First-principles data

According to hybrid DFT (HSE06), Fe4Al3Ge in P4/mmm (remark: doubtful: it relaxed to a cell whose proportions differ from the given one's by over 8%) has a lowest optical phonon at the zone centre (negative if imaginary) of -81.94 cm⁻¹.

At the PET-MAD-S 1.6 (machine-learned potential) level, RbYSeTe in R3m, no. 160 shows a lowest optical phonon at the zone centre (negative if imaginary) of 71.11 cm⁻¹, a mean lattice thermal conductivity at 300 K of 2.594 W/(m K), a lattice thermal conductivity across the c axis at 300 K of 3.019 W/(m K), a lattice thermal conductivity along the c axis at 300 K of 1.742 W/(m K) and a mean lattice thermal conductivity at 300 K with a single isotope of each element of 2.624 W/(m K).

At the vdW-DF2 level, Ba2Sn in I4/mmm, no. 139 shows a lowest optical phonon at the zone centre (negative if imaginary) of 49.57 cm⁻¹.

At the hybrid DFT (HSE06) level, Ba2RuInO6 in Fm-3m (+1.5% biaxial strain in the (111) plane) (remark: not the ground state) shows a lowest optical phonon at the zone centre (negative if imaginary) of 53.81 cm⁻¹.

According to DFT (PBEsol), cadmium gallium sulfide (CdGa2S4) in P-42m, no. 111 has a lowest optical phonon at the zone centre (negative if imaginary) of 70.55 cm⁻¹, a mean electronic relative permittivity of 6.114, a long-wavelength refractive index (mean over directions) of 2.473 and a birefringence (extraordinary less ordinary index) of -0.045. As measured, CdGa2S4 (I-4) has an electronic permittivity of 6.2 (along c, 300 K) and a refractive index of 2.3 (single crystal, at 500 nm, in the basal plane).

At the SevenNet-l3i5 (machine-learned potential) level, LaFe2SiP in I4mm shows a lowest optical phonon at the zone centre (negative if imaginary) of 121.9 cm⁻¹.

According to DFT (r2SCAN), ScAl2N3 in P-6m2, no. 187 (-1.5% uniaxial strain along [1-100]) has a lowest optical phonon at the zone centre (negative if imaginary) of 100.2 cm⁻¹.

According to DFT (r2SCAN), Ta3Rh5 in Cmmm (-1.6% biaxial strain in the (001) plane) has a lowest optical phonon at the zone centre (negative if imaginary) of 95.27 cm⁻¹.